Computed values

We ran DFT-r2SCAN on CaO in Fm-3m (under [100] uniaxial tensile stress) (remark: not checked against measurements; approximate; only a few wavevectors were tested) and found that its Cauchy stress at the first lattice instability (soft-phonon type) is 10.5 GPa and its nominal tensile strain at the onset of instability is 8.6 %.

When LiF in Fm-3m (under [100] uniaxial tensile stress) is calculated with DFT-r2SCAN (remark: not checked against measurements; approximate; only a few wavevectors were tested), the Cauchy stress at the first lattice instability (soft-phonon type) is 6.13 GPa and the nominal tensile strain at the onset of instability is 8.5 %.

We ran DFT-r2SCAN on AlNi in Pm-3m (sheared along [1-10] on (110), cell otherwise free to relax) (remark: not checked against measurements; approximate; only a few wavevectors were tested) and found that its true stress at the onset of the first instability (elastic) is 18.7 GPa and its critical engineering shear strain γ_c for the first lattice instability is 45.6 %.

When Al3Ta in I4/mmm (D0₂₂, ideal tension in [111], relaxed transverse and shear stresses) is calculated with DFT-r2SCAN (remark: not checked against measurements; approximate; only a few wavevectors were tested), the Cauchy stress at the first lattice instability (soft-phonon type) is 21.7 GPa and the nominal tensile strain at the onset of instability is 13.9 %.

We ran DFT-r2SCAN on SiO2 in P42/mnm (rutile-type structure, in tension along [110], other stresses relaxed) (remark: not checked against measurements; approximate; only a few wavevectors were tested) and found that its Cauchy stress at the first lattice instability (soft-phonon type) is 22.4 GPa and its nominal tensile strain at the onset of instability is 4.9 %.